Relaxed structures from a DFT study of interstitial Li at the C core of the basal 90° Shockley partial in SiC (P63mc)

They can include metastable forms and reference structures, such as a clean host or a free molecule. Learned potentials proposed many of the starting structures, and made any amorphous part.

The defect in the dipole's cell (C448LiSi448, charge +3, net moment 2 μB), relaxed in r2SCAN:
897
Lattice="19.5304 -20.1947 -1.4829 17.7455 20.1947 1.5496 0 0 12.3107" pbc="T T T"
C 7 -2.982 -0.078
Si 5.311 -2.278 -0.095
C 19.094 -17.97 -0.032
Si 20.895 -17.345 -0.032
C 20.98 -15.453 -0.01
C 15.687 -15.422 -0.012
Si 17.464 -14.797 -0.007
Si 22.773 -14.827 -0.004
C 17.498 -12.906 0.014
C 22.813 -12.924 0.021
Si 15.738 -12.271 0.016
Si 21.04 -12.286 0.02
Si 26.388 -12.316 0.044
C 10.429 -10.412 0.025
C 15.736 -10.394 0.034
C 21.052 -10.392 0.039
C 26.398 -10.4 0.05
Si 13.964 -9.774 0.034
Si 19.272 -9.759 0.041
Si 24.618 -9.753 0.048
C 8.647 -7.95 0.006
Si 10.42 -7.356 0.039
C 31.807 -5.317 0.027
Si 6.929 -4.86 -0.03
Si 28.177 -4.597 0.035
C 33.722 -2.81 -0.005
C 28.167 -2.617 0.002
Si 31.956 -2.159 -0.018
C 13.942 -7.897 0.052
C 19.251 -7.863 0.06
C 24.615 -7.835 0.063
C 29.972 -7.829 0.05
Si 15.698 -7.257 0.061
Si 21.022 -7.233 0.065
Si 26.397 -7.189 0.064
C 10.411 -5.506 0.063
C 15.647 -5.374 0.086
C 20.971 -5.339 0.086
C 26.382 -5.263 0.077
Si 12.139 -4.82 0.086
Si 17.395 -4.728 0.09
Si 22.738 -4.699 0.091
C 12.083 -2.932 0.132
C 17.283 -2.834 0.113
C 22.63 -2.8 0.119
Si 15.488 -2.22 0.124
Si 20.798 -2.191 0.115
Si 26.24 -2.102 0.125
C 20.595 -0.305 0.132
Si 18.779 0.324 0.125
Si 10.317 -2.416 0.161
C 15.268 -0.333 0.151
Si 13.447 0.28 0.204
Si 24.052 0.382 0.181
C 25.886 -0.226 0.29
C 9.895 -0.576 0.458
C 8.304 -0.577 1.123
C 29.576 -0.202 1.316
C 2.911 -0.321 1.418
Si 4.729 0.288 1.384
Si 31.408 0.402 1.44
C 4.933 2.178 1.429
Si 6.772 2.763 1.442
Si 18.242 -17.329 1.51
C 23.655 -15.474 1.53
C 18.325 -15.441 1.529
Si 14.836 -14.769 1.531
Si 20.109 -14.81 1.533
Si 7.765 -7.351 1.539
C 7.777 -5.495 1.523
C 4.423 -2.882 1.455
C 30.986 -2.759 1.533
Si 7.886 -2.41 1.454
Si 2.699 -2.219 1.455
Si 34.659 -2.188 1.528
Si 29.196 -2.079 1.506
C 34.859 -0.291 1.495
Si 36.672 0.335 1.505
C 31.58 2.28 1.505
Si 33.362 2.891 1.516
Si 28.17 3.034 1.531
C 6.821 4.669 1.489
C 28.181 4.871 1.544
Si 29.951 5.461 1.542
C 12.207 9.778 1.549
Si 10.431 10.433 1.542
C 15.797 12.31 1.53
C 21.097 12.283 1.534
Si 17.582 12.93 1.528
Si 22.868 12.884 1.536
Si 12.24 12.97 1.528
C 17.638 14.825 1.506
C 22.903 14.762 1.513
Si 19.428 15.449 1.502
Si 14.094 15.482 1.504
C 19.543 17.348 1.471
Si 17.8 17.993 1.472
C 14.857 -12.891 1.551
C 20.15 -12.913 1.555
C 25.488 -12.95 1.574
Si 13.094 -12.264 1.553
Si 18.383 -12.28 1.556
Si 23.711 -12.298 1.566
C 13.088 -10.402 1.569
C 18.388 -10.393 1.575
C 23.725 -10.393 1.582
Si 11.314 -9.802 1.567
Si 16.614 -9.762 1.577
Si 21.941 -9.757 1.582
Si 27.291 -9.753 1.592
C 11.302 -7.942 1.578
C 16.589 -7.873 1.597
C 21.928 -7.852 1.601
C 27.295 -7.824 1.599
Si 13.055 -7.296 1.594
Si 18.353 -7.243 1.602
Si 23.706 -7.216 1.605
Si 29.078 -7.182 1.588
C 13.02 -5.422 1.62
C 18.298 -5.354 1.624
C 23.667 -5.313 1.624
C 29.09 -5.244 1.576
Si 9.541 -4.923 1.605
Si 14.754 -4.752 1.629
Si 20.055 -4.716 1.629
Si 25.445 -4.658 1.627
Si 30.919 -4.669 1.564
C 15.947 2.202 1.647
C 21.26 2.229 1.641
C 26.439 2.389 1.634
Si 12.319 2.773 1.648
Si 17.709 2.839 1.637
Si 22.989 2.885 1.64
C 12.242 4.673 1.601
C 17.621 4.726 1.608
C 22.927 4.762 1.608
Si 8.625 5.292 1.563
Si 14.028 5.334 1.601
Si 19.383 5.367 1.604
Si 24.665 5.438 1.594
C 8.636 7.218 1.553
C 13.995 7.24 1.577
C 19.343 7.258 1.581
C 24.646 7.302 1.577
C 29.955 7.324 1.561
Si 12.208 7.865 1.568
Si 17.561 7.881 1.577
Si 22.87 7.898 1.578
Si 28.182 7.929 1.564
C 17.551 9.771 1.556
C 22.857 9.767 1.562
Si 15.777 10.407 1.55
Si 21.088 10.397 1.556
Si 26.397 10.383 1.566
C 9.556 -3.092 1.671
C 14.654 -2.858 1.66
C 19.942 -2.821 1.651
C 25.361 -2.749 1.661
Si 12.87 -2.262 1.682
Si 18.131 -2.203 1.653
Si 23.494 -2.167 1.662
C 17.934 -0.316 1.666
C 23.248 -0.282 1.709
Si 16.118 0.31 1.681
Si 21.428 0.342 1.674
C 10.522 2.086 1.654
C 12.582 -0.376 1.762
Si 10.711 0.182 1.897
Si 26.603 0.555 1.857
Si 7.482 0.201 2.762
Si 28.853 0.564 2.832
C 5.61 -0.365 2.88
C 19.095 -17.97 3.046
Si 20.897 -17.344 3.045
Si 6.93 -4.859 3.049
C 7.003 -2.984 3
Si 5.324 -2.261 2.979
C 32.206 -0.265 2.99
Si 2.058 0.32 2.965
Si 34.026 0.355 3.03
C 7.685 2.1 2.964
C 2.234 2.211 2.984
C 29.008 2.396 3.049
Si 4.049 2.826 2.979
Si 5.927 5.329 3.033
C 14.969 14.842 3.046
C 20.282 14.806 3.046
Si 22.062 15.415 3.045
Si 16.773 15.463 3.042
C 16.883 17.364 3.017
C 20.98 -15.452 3.068
C 15.686 -15.422 3.066
Si 17.463 -14.797 3.071
Si 22.774 -14.827 3.073
C 17.498 -12.906 3.091
C 22.813 -12.924 3.099
Si 15.738 -12.271 3.093
Si 21.04 -12.286 3.098
Si 26.388 -12.317 3.121
C 10.429 -10.412 3.103
C 15.736 -10.394 3.112
C 21.052 -10.392 3.117
C 26.398 -10.4 3.127
Si 13.964 -9.774 3.112
Si 19.272 -9.759 3.118
Si 24.618 -9.753 3.125
C 8.648 -7.95 3.084
C 13.942 -7.897 3.13
C 19.251 -7.863 3.138
C 24.615 -7.835 3.14
C 29.972 -7.829 3.128
Si 10.42 -7.356 3.117
Si 15.697 -7.257 3.139
Si 21.022 -7.233 3.143
Si 26.397 -7.189 3.141
C 10.412 -5.507 3.142
C 31.807 -5.317 3.105
Si 28.177 -4.597 3.113
C 33.722 -2.81 3.073
C 28.167 -2.616 3.08
Si 31.956 -2.16 3.059
C 34.196 2.241 3.053
Si 9.548 2.694 3.141
Si 30.772 2.957 3.051
C 9.53 4.625 3.114
C 14.942 4.71 3.146
C 20.282 4.737 3.148
C 25.552 4.833 3.134
C 30.811 4.821 3.076
Si 11.325 5.298 3.13
Si 16.715 5.355 3.142
Si 22.032 5.387 3.142
Si 27.304 5.476 3.093
C 11.312 7.22 3.108
C 16.675 7.252 3.119
C 21.999 7.268 3.12
C 27.297 7.33 3.102
Si 9.532 7.865 3.092
Si 14.888 7.874 3.113
Si 20.221 7.886 3.117
Si 25.521 7.918 3.112
C 9.537 9.786 3.081
C 14.883 9.773 3.092
C 20.208 9.768 3.098
C 25.512 9.775 3.106
Si 13.106 10.415 3.085
Si 18.438 10.404 3.091
Si 23.737 10.387 3.099
C 13.124 12.329 3.069
C 18.454 12.299 3.07
C 23.738 12.259 3.08
Si 14.918 12.943 3.065
Si 20.231 12.916 3.069
C 15.646 -5.373 3.163
C 20.971 -5.339 3.163
C 26.382 -5.263 3.155
Si 12.139 -4.819 3.164
Si 17.394 -4.728 3.167
Si 22.738 -4.699 3.169
C 12.084 -2.932 3.211
C 17.282 -2.834 3.19
C 22.63 -2.8 3.197
Si 10.32 -2.41 3.238
Si 15.485 -2.219 3.201
Si 20.798 -2.191 3.192
Si 26.239 -2.102 3.203
C 15.263 -0.333 3.228
C 20.595 -0.305 3.21
Si 18.78 0.324 3.203
C 13.255 2.171 3.196
C 18.616 2.215 3.179
C 23.876 2.263 3.185
Si 15.03 2.82 3.181
Si 20.363 2.854 3.175
Si 25.572 2.981 3.171
Si 13.435 0.279 3.275
Si 24.052 0.382 3.259
C 25.885 -0.226 3.368
C 9.895 -0.574 3.534
C 8.307 -0.562 4.184
C 29.574 -0.202 4.394
Si 4.749 0.29 4.447
C 4.428 -2.878 4.528
Si 7.886 -2.397 4.523
Si 2.703 -2.217 4.531
C 2.92 -0.32 4.492
Si 31.407 0.402 4.518
C 4.935 2.181 4.508
Si 6.774 2.767 4.514
C 17.989 19.891 4.526
Si 18.242 -17.329 4.587
C 23.655 -15.474 4.609
C 18.325 -15.441 4.606
Si 14.836 -14.769 4.608
Si 20.109 -14.81 4.61
C 14.857 -12.891 4.629
C 20.15 -12.913 4.633
Si 13.094 -12.264 4.631
Si 18.383 -12.28 4.634
Si 23.71 -12.297 4.643
C 13.088 -10.402 4.647
Si 11.314 -9.802 4.645
Si 7.766 -7.351 4.617
C 7.778 -5.496 4.601
Si 30.919 -4.669 4.641
C 30.986 -2.759 4.61
Si 34.658 -2.188 4.606
Si 29.196 -2.079 4.584
C 34.858 -0.291 4.573
Si 36.672 0.335 4.583
C 31.579 2.28 4.583
Si 33.362 2.891 4.594
Si 28.17 3.033 4.608
C 6.82 4.673 4.569
C 28.181 4.871 4.621
Si 8.627 5.289 4.633
Si 29.951 5.461 4.62
C 8.636 7.218 4.629
C 29.955 7.324 4.639
Si 12.208 7.865 4.644
Si 28.182 7.929 4.642
C 12.207 9.778 4.626
C 17.551 9.771 4.634
C 22.857 9.767 4.64
Si 10.431 10.434 4.619
Si 15.777 10.408 4.627
Si 21.088 10.397 4.633
Si 26.397 10.383 4.644
C 15.797 12.311 4.607
C 21.097 12.283 4.612
Si 17.582 12.93 4.605
Si 22.869 12.884 4.614
Si 12.24 12.97 4.605
C 17.637 14.825 4.584
C 22.904 14.761 4.591
Si 19.428 15.449 4.58
Si 14.094 15.482 4.581
C 19.542 17.348 4.55
Si 17.799 17.993 4.551
C 25.488 -12.949 4.653
C 18.388 -10.393 4.653
C 23.724 -10.392 4.66
Si 16.614 -9.762 4.655
Si 21.941 -9.757 4.66
Si 27.29 -9.753 4.669
C 11.303 -7.942 4.656
C 16.589 -7.873 4.674
C 21.928 -7.852 4.678
C 27.295 -7.824 4.677
Si 13.055 -7.295 4.671
Si 18.353 -7.243 4.68
Si 23.705 -7.216 4.682
Si 29.078 -7.182 4.665
C 13.02 -5.421 4.698
C 18.297 -5.354 4.702
C 23.667 -5.313 4.702
C 29.09 -5.244 4.653
Si 9.541 -4.919 4.682
Si 14.754 -4.751 4.707
Si 20.055 -4.716 4.706
Si 25.445 -4.658 4.704
C 9.555 -3.087 4.748
C 14.654 -2.857 4.738
C 19.941 -2.821 4.729
C 25.361 -2.749 4.739
Si 18.13 -2.203 4.73
Si 23.494 -2.167 4.74
C 17.933 -0.316 4.743
C 10.516 2.085 4.718
C 15.949 2.202 4.723
C 21.26 2.229 4.719
C 26.439 2.389 4.712
Si 12.313 2.772 4.72
Si 17.71 2.839 4.714
Si 22.989 2.885 4.718
C 12.242 4.673 4.678
C 17.622 4.726 4.686
C 22.927 4.762 4.685
Si 14.027 5.334 4.677
Si 19.383 5.368 4.682
Si 24.665 5.438 4.672
C 13.995 7.24 4.654
C 19.343 7.258 4.659
C 24.646 7.302 4.655
Si 17.561 7.881 4.654
Si 22.87 7.898 4.656
Si 12.87 -2.26 4.759
C 12.581 -0.375 4.84
C 23.248 -0.282 4.787
Si 16.116 0.31 4.757
Si 21.428 0.342 4.752
Si 26.603 0.555 4.933
Si 10.709 0.186 4.969
Si 7.487 0.202 5.821
Si 28.853 0.564 5.91
C 5.613 -0.363 5.956
Si 2.062 0.32 6.038
C 7.688 2.102 6.044
C 19.094 -17.97 6.123
Si 20.895 -17.344 6.121
C 20.98 -15.452 6.145
C 15.686 -15.422 6.144
Si 17.463 -14.797 6.148
Si 6.93 -4.858 6.123
C 7.004 -2.984 6.072
Si 5.325 -2.259 6.053
Si 31.956 -2.16 6.137
C 32.205 -0.265 6.068
Si 34.026 0.355 6.108
C 2.235 2.211 6.061
C 34.196 2.241 6.131
C 29.008 2.396 6.126
Si 4.052 2.826 6.054
Si 30.772 2.957 6.128
Si 5.928 5.331 6.109
C 13.124 12.329 6.146
C 18.455 12.3 6.148
Si 14.918 12.943 6.143
Si 20.231 12.917 6.146
C 14.969 14.842 6.124
C 20.283 14.807 6.124
Si 22.064 15.418 6.121
Si 16.773 15.464 6.119
C 16.882 17.364 6.095
Si 22.773 -14.827 6.15
C 17.498 -12.906 6.169
C 22.813 -12.923 6.177
Si 15.738 -12.271 6.171
Si 21.04 -12.286 6.176
Si 26.387 -12.313 6.197
C 10.429 -10.412 6.181
C 15.736 -10.394 6.189
C 21.052 -10.392 6.195
C 26.398 -10.398 6.205
Si 13.964 -9.774 6.19
Si 19.272 -9.759 6.196
Si 24.617 -9.752 6.203
C 8.648 -7.95 6.162
C 13.942 -7.897 6.208
C 19.251 -7.863 6.215
C 24.614 -7.834 6.218
C 29.972 -7.829 6.205
Si 10.42 -7.355 6.194
Si 15.698 -7.257 6.216
Si 21.022 -7.233 6.22
Si 26.397 -7.189 6.219
C 10.412 -5.505 6.219
C 15.646 -5.373 6.241
C 20.971 -5.339 6.241
C 26.382 -5.263 6.233
C 31.807 -5.317 6.183
Si 12.139 -4.818 6.241
Si 17.394 -4.728 6.245
Si 22.738 -4.699 6.247
Si 28.177 -4.597 6.191
C 33.722 -2.81 6.15
C 28.167 -2.617 6.157
Si 9.549 2.699 6.197
Si 25.572 2.981 6.249
C 9.531 4.629 6.189
C 14.943 4.711 6.222
C 20.282 4.738 6.225
C 25.552 4.833 6.212
C 30.811 4.821 6.153
Si 11.327 5.301 6.205
Si 16.716 5.356 6.219
Si 22.032 5.387 6.22
Si 27.304 5.476 6.171
C 11.313 7.222 6.185
C 16.675 7.253 6.196
C 21.999 7.268 6.198
C 27.298 7.33 6.179
Si 9.533 7.868 6.167
Si 14.889 7.875 6.189
Si 20.221 7.886 6.195
Si 25.521 7.918 6.19
C 9.537 9.788 6.158
C 14.883 9.774 6.169
C 20.208 9.768 6.175
C 25.512 9.775 6.184
Si 13.106 10.416 6.162
Si 18.438 10.404 6.169
Si 23.737 10.387 6.176
C 23.738 12.259 6.158
C 12.084 -2.931 6.289
C 17.282 -2.834 6.268
C 22.63 -2.8 6.274
Si 10.321 -2.408 6.314
Si 15.486 -2.219 6.278
Si 20.798 -2.191 6.27
Si 26.24 -2.102 6.28
C 15.264 -0.333 6.305
C 20.595 -0.305 6.287
Si 13.437 0.281 6.349
Si 18.779 0.324 6.28
Si 24.052 0.382 6.337
C 13.259 2.173 6.268
C 18.615 2.215 6.257
C 23.876 2.263 6.263
Si 15.033 2.821 6.255
Si 20.362 2.854 6.253
C 25.886 -0.226 6.445
C 9.894 -0.571 6.615
C 8.305 -0.568 7.25
C 29.573 -0.202 7.472
Si 4.744 0.29 7.516
C 4.427 -2.879 7.604
Si 7.884 -2.406 7.594
Si 2.703 -2.217 7.607
C 2.918 -0.32 7.568
Si 31.407 0.402 7.596
C 4.938 2.18 7.587
Si 6.777 2.768 7.585
C 6.823 4.674 7.649
C 19.543 17.349 7.626
Si 17.8 17.994 7.627
C 17.991 19.891 7.602
Si 18.242 -17.329 7.664
C 23.655 -15.473 7.686
C 18.325 -15.441 7.684
Si 14.836 -14.769 7.686
Si 20.109 -14.81 7.687
C 14.857 -12.891 7.706
C 20.15 -12.913 7.71
C 25.488 -12.946 7.73
Si 13.093 -12.264 7.708
Si 18.383 -12.28 7.712
Si 23.71 -12.296 7.721
C 13.088 -10.402 7.725
C 18.388 -10.393 7.731
C 23.724 -10.392 7.737
Si 11.314 -9.802 7.722
Si 16.614 -9.762 7.732
Si 21.941 -9.757 7.738
Si 27.29 -9.752 7.747
C 11.302 -7.942 7.734
Si 7.766 -7.351 7.694
Si 13.055 -7.295 7.749
Si 29.078 -7.182 7.743
C 7.777 -5.495 7.677
C 29.09 -5.244 7.731
Si 30.919 -4.669 7.719
C 30.986 -2.759 7.688
Si 34.659 -2.188 7.683
Si 29.196 -2.08 7.661
C 34.858 -0.291 7.651
Si 36.673 0.335 7.659
C 31.579 2.28 7.66
Si 33.362 2.891 7.671
Si 28.17 3.033 7.686
C 28.181 4.871 7.699
Si 8.625 5.306 7.699
Si 24.665 5.438 7.75
Si 29.951 5.461 7.697
C 8.636 7.226 7.705
C 13.996 7.242 7.731
C 19.343 7.258 7.737
C 24.646 7.302 7.733
C 29.955 7.324 7.716
Si 12.21 7.869 7.72
Si 17.561 7.881 7.732
Si 22.87 7.898 7.733
Si 28.182 7.929 7.72
C 12.208 9.78 7.703
C 17.551 9.772 7.711
C 22.857 9.767 7.718
Si 10.431 10.435 7.696
Si 15.777 10.408 7.705
Si 21.088 10.397 7.711
Si 26.398 10.383 7.722
C 15.797 12.311 7.685
C 21.097 12.283 7.69
Si 17.582 12.931 7.683
Si 22.869 12.885 7.691
Si 12.24 12.97 7.683
C 17.638 14.825 7.662
C 22.904 14.762 7.668
Si 19.429 15.45 7.657
Si 14.094 15.482 7.659
C 16.589 -7.873 7.752
C 21.928 -7.852 7.756
C 27.295 -7.824 7.755
Si 18.353 -7.243 7.757
Si 23.705 -7.216 7.76
C 13.02 -5.421 7.776
C 18.298 -5.354 7.779
C 23.667 -5.313 7.78
Si 9.541 -4.919 7.759
Si 14.754 -4.751 7.784
Si 20.056 -4.716 7.784
Si 25.445 -4.658 7.782
C 9.555 -3.086 7.825
C 14.654 -2.857 7.816
C 19.942 -2.821 7.806
C 25.361 -2.749 7.817
Si 12.871 -2.261 7.836
Si 18.131 -2.203 7.807
Si 23.494 -2.167 7.817
C 17.933 -0.316 7.821
Si 16.117 0.31 7.833
Si 21.428 0.342 7.829
C 10.535 2.095 7.777
C 15.947 2.203 7.802
C 21.26 2.229 7.797
C 26.439 2.389 7.79
Si 12.33 2.778 7.789
Si 17.709 2.839 7.792
Si 22.989 2.885 7.796
C 12.247 4.678 7.754
C 17.621 4.726 7.763
C 22.927 4.762 7.763
Si 14.032 5.337 7.753
Si 19.383 5.368 7.76
C 12.583 -0.373 7.918
C 23.249 -0.282 7.865
Si 10.718 0.191 8.043
Si 26.602 0.555 8.011
Si 7.459 0.167 8.863
C 5.602 -0.367 9.03
Si 28.854 0.565 8.989
C 7.002 -2.985 9.148
Si 5.32 -2.266 9.13
C 32.206 -0.265 9.145
Si 2.06 0.32 9.115
C 7.7 2.107 9.121
C 2.233 2.211 9.137
Si 4.045 2.827 9.128
C 19.095 -17.97 9.201
Si 20.895 -17.344 9.199
C 20.98 -15.452 9.223
C 15.686 -15.422 9.221
Si 17.463 -14.797 9.226
Si 22.773 -14.827 9.229
C 17.498 -12.906 9.247
Si 15.738 -12.271 9.248
C 8.648 -7.949 9.239
Si 6.929 -4.861 9.2
C 33.722 -2.81 9.228
C 28.167 -2.617 9.235
Si 31.956 -2.16 9.215
Si 34.026 0.355 9.185
C 34.196 2.241 9.208
C 29.008 2.396 9.204
Si 9.603 2.789 9.212
Si 30.772 2.958 9.206
C 30.811 4.821 9.231
Si 5.926 5.336 9.184
Si 27.304 5.476 9.248
Si 9.533 7.868 9.246
C 9.537 9.787 9.236
C 14.883 9.774 9.247
Si 13.107 10.416 9.241
Si 18.438 10.404 9.247
C 13.124 12.329 9.224
C 18.455 12.3 9.225
C 23.738 12.259 9.235
Si 14.918 12.943 9.221
Si 20.231 12.917 9.224
C 14.969 14.842 9.201
C 20.283 14.807 9.201
Si 22.063 15.417 9.197
Si 16.773 15.464 9.197
C 16.883 17.364 9.172
C 22.813 -12.923 9.254
Si 21.04 -12.286 9.253
Si 26.387 -12.315 9.277
C 10.429 -10.412 9.258
C 15.736 -10.394 9.267
C 21.052 -10.392 9.272
C 26.398 -10.4 9.283
Si 13.964 -9.774 9.267
Si 19.272 -9.759 9.274
Si 24.617 -9.753 9.281
C 13.942 -7.897 9.285
C 19.251 -7.863 9.293
C 24.615 -7.835 9.296
C 29.972 -7.829 9.283
Si 10.42 -7.355 9.272
Si 15.698 -7.257 9.294
Si 21.022 -7.233 9.298
Si 26.397 -7.189 9.297
C 10.412 -5.506 9.297
C 15.647 -5.373 9.318
C 20.971 -5.339 9.318
C 26.382 -5.263 9.31
C 31.807 -5.317 9.261
Si 12.139 -4.819 9.318
Si 17.395 -4.728 9.322
Si 22.738 -4.699 9.325
Si 28.177 -4.598 9.268
C 17.283 -2.834 9.345
Si 20.798 -2.191 9.348
C 13.254 2.173 9.35
C 18.615 2.215 9.335
C 23.877 2.263 9.341
Si 15.032 2.822 9.335
Si 20.362 2.854 9.331
Si 25.572 2.981 9.327
C 9.54 4.666 9.258
C 14.942 4.712 9.301
C 20.282 4.738 9.303
C 25.552 4.833 9.289
Si 11.342 5.318 9.281
Si 16.716 5.356 9.297
Si 22.032 5.387 9.298
C 11.317 7.23 9.263
C 16.675 7.253 9.274
C 21.999 7.268 9.276
C 27.297 7.33 9.257
Si 14.889 7.875 9.267
Si 20.221 7.886 9.272
Si 25.521 7.918 9.268
C 20.208 9.768 9.253
C 25.512 9.775 9.262
Si 23.737 10.387 9.254
C 12.083 -2.93 9.366
C 22.63 -2.8 9.352
Si 10.318 -2.412 9.392
Si 15.488 -2.22 9.355
Si 26.24 -2.102 9.358
C 15.267 -0.333 9.382
C 20.595 -0.305 9.365
Si 13.445 0.281 9.422
Si 18.779 0.324 9.357
Si 24.052 0.382 9.414
C 25.887 -0.226 9.523
C 9.902 -0.566 9.7
C 8.271 -0.584 10.327
C 29.575 -0.202 10.55
C 2.917 -0.321 10.646
Si 4.738 0.287 10.597
Li 8.709 1.29 10.63
Si 18.242 -17.329 10.742
C 4.425 -2.881 10.682
Si 7.877 -2.416 10.677
Si 2.7 -2.219 10.685
Si 29.196 -2.079 10.739
C 34.859 -0.291 10.728
Si 36.673 0.335 10.737
Si 31.408 0.402 10.673
C 4.925 2.179 10.662
C 31.579 2.28 10.738
Si 6.738 2.79 10.668
Si 33.362 2.891 10.749
C 6.819 4.68 10.725
C 17.638 14.825 10.739
C 22.903 14.761 10.745
Si 19.428 15.449 10.734
Si 14.094 15.482 10.737
C 19.543 17.349 10.703
Si 17.8 17.993 10.705
C 17.991 19.891 10.68
C 23.654 -15.474 10.763
C 18.325 -15.441 10.762
Si 14.836 -14.769 10.764
Si 20.109 -14.811 10.765
C 14.857 -12.891 10.784
C 20.15 -12.913 10.788
C 25.487 -12.947 10.808
Si 13.094 -12.264 10.786
Si 18.383 -12.28 10.789
Si 23.71 -12.296 10.799
C 13.088 -10.402 10.802
C 18.388 -10.393 10.809
C 23.724 -10.392 10.815
Si 11.314 -9.802 10.8
Si 16.614 -9.762 10.81
Si 21.941 -9.757 10.816
Si 27.29 -9.753 10.825
C 11.302 -7.942 10.811
C 16.589 -7.873 10.83
C 21.928 -7.852 10.834
C 27.295 -7.824 10.832
Si 7.765 -7.351 10.772
Si 13.055 -7.295 10.826
Si 18.353 -7.243 10.835
Si 23.706 -7.216 10.838
Si 29.078 -7.182 10.821
C 7.776 -5.494 10.756
C 29.09 -5.244 10.809
Si 9.54 -4.921 10.837
Si 30.919 -4.669 10.797
C 30.986 -2.759 10.766
Si 34.659 -2.188 10.761
Si 28.17 3.034 10.764
C 12.242 4.676 10.832
C 17.621 4.726 10.841
C 22.927 4.762 10.841
C 28.181 4.871 10.777
Si 8.627 5.295 10.792
Si 14.031 5.336 10.834
Si 19.383 5.368 10.837
Si 24.665 5.438 10.827
Si 29.951 5.461 10.775
C 8.637 7.219 10.785
C 13.996 7.241 10.81
C 19.343 7.258 10.815
C 24.646 7.302 10.81
C 29.955 7.324 10.794
Si 12.21 7.869 10.801
Si 17.561 7.881 10.81
Si 22.87 7.898 10.811
Si 28.182 7.929 10.797
C 12.208 9.78 10.783
C 17.551 9.771 10.789
C 22.857 9.767 10.795
Si 10.431 10.434 10.775
Si 15.777 10.408 10.783
Si 21.088 10.397 10.789
Si 26.397 10.384 10.799
C 15.797 12.311 10.763
C 21.097 12.283 10.767
Si 17.582 12.931 10.76
Si 22.868 12.884 10.768
Si 12.24 12.97 10.761
C 13.02 -5.421 10.853
C 18.298 -5.354 10.857
C 23.667 -5.313 10.857
Si 14.756 -4.754 10.862
Si 20.056 -4.716 10.862
Si 25.445 -4.658 10.86
C 9.552 -3.087 10.902
C 14.658 -2.86 10.893
C 19.942 -2.821 10.884
C 25.361 -2.749 10.894
Si 12.877 -2.272 10.914
Si 18.131 -2.203 10.886
Si 23.494 -2.167 10.895
C 17.933 -0.316 10.899
C 23.249 -0.282 10.942
Si 16.118 0.31 10.912
Si 21.428 0.342 10.907
C 10.518 2.096 10.878
C 15.947 2.203 10.88
C 21.26 2.229 10.875
C 26.439 2.389 10.868
Si 12.324 2.778 10.876
Si 17.709 2.839 10.87
Si 22.989 2.885 10.873
C 12.607 -0.383 10.996
Si 10.776 0.151 11.14
Si 26.603 0.555 11.09
C 5.57 -0.38 12.124
Si 7.388 0.138 12.061
Si 28.854 0.564 12.066
C 32.206 -0.265 12.223
Si 2.059 0.32 12.195
C 7.677 2.078 12.19
C 2.232 2.21 12.217
Si 4.044 2.826 12.213
C 16.883 17.364 12.249
Si 34.026 0.355 12.263
C 34.196 2.24 12.286
C 29.008 2.396 12.282
Si 30.772 2.958 12.284
C 9.531 4.633 12.35
C 30.811 4.821 12.309
Si 5.925 5.335 12.269
Si 27.304 5.476 12.326
C 11.313 7.222 12.341
C 27.297 7.33 12.335
Si 9.532 7.865 12.326
Si 14.889 7.874 12.346
Si 25.521 7.918 12.345
C 9.537 9.786 12.314
C 14.883 9.773 12.325
C 20.208 9.768 12.331
C 25.512 9.775 12.339
Si 13.106 10.416 12.319
Si 18.438 10.404 12.325
Si 23.737 10.387 12.332
C 13.124 12.329 12.302
C 18.454 12.299 12.303
C 23.738 12.259 12.313
Si 14.918 12.943 12.299
Si 20.231 12.916 12.302
C 14.969 14.842 12.279
C 20.282 14.806 12.279
Si 22.062 15.414 12.275
Si 16.773 15.464 12.274
C 13.252 2.171 12.429
C 18.615 2.215 12.413
C 23.877 2.263 12.418
Si 9.579 2.723 12.409
Si 15.031 2.821 12.414
Si 20.362 2.854 12.409
Si 25.572 2.981 12.405
C 14.941 4.711 12.379
C 20.282 4.737 12.381
C 25.552 4.833 12.367
Si 11.331 5.304 12.364
Si 16.716 5.355 12.375
Si 22.032 5.387 12.376
C 16.675 7.252 12.352
C 21.999 7.268 12.353
Si 20.221 7.885 12.35
C 17.991 19.891 13.758
